We ran r2SCAN+rVV10 on the reaction O-SiI3* + NH3 → O-SiI2(NH2)* + HI (co-reactant's ligand exchange; following O-H* + SiI4 → O-SiI3* + HI; the grafted Si is bonded to one O of the surface) on α-cristobalite SiO$_2$(101) with a single-silanol surface concentration of 4.9 × 10¹⁴ cm⁻² (simulation box cross-sectional area: 1.63 nm2) and found that its reaction-induced change in the cell's outward surface dipole, with any gaseous byproduct removed, relative to the surface before the step is 0.11 e Å.
When the recoil ejection of HfCl from the surface of a-HfO$_2$, initially bare, with O swapped for 2 Cl at 2.5 nm⁻² (HfCl with its bridging ligands kicked collectively along the outward normal, 3 Hf–O + 3 Hf–Cl + 1 Cl–Hf bonds to the surface, Hf depth 3.63 Å below the top atom, cell area 1.19 nm², 0 K) is calculated with PBEsol on r2SCAN geometries (remark: not checked against measurements; a learned potential made the glass), the single-point removal energy of neutral HfCl with no geometry optimization is 19.26 eV.
When gaseous Co(tmeda) (name: (tetramethylethylenediamine)cobalt) is calculated with binary-encounter-Bethe (BEB) theory on G0W0 levels//ωB97X-D3(BJ) (remark: not checked against measurements; a ground state's spin is unsure), the total electron ionization (EI) cross-section maximum is 29.9 Å² and the electron kinetic energy at the ionisation cross-section peak (E$_{peak}$) is 74 eV.